{"formula": "InGaZnO4 (amorphous, low density, 5.53 g/cm³)", "case": "O atom (bonded to 2 In and 2 Ga; 3.39 Å from the defect) at an O vacancy (charge 0; the missing O was bonded to 2 In and 1 Ga; nearest metals In at 1.5 Å, In at 2.0 Å, Ga at 2.9 Å, Ga at 3.2 Å and In at 3.2 Å)", "xc": "LAK on r2SCAN geometries", "remark": "such values missed their lab check; a learned potential made the glass; the sign means little, as η is near 1", "quadrupole coupling C_Q of ¹⁷O [MHz]": -2.64}